Calculated properties

Formula & Functional & Remark & Segregation energy from the same defect in bulk NiSi (negative if bound) [eV] \\
\hline
diffusion of the interstitial O along the (111) twin boundary in MnP-type NiSi & PBEsol & not checked against measurements; some host atoms leave their sites in the lowest form & -1.67 \\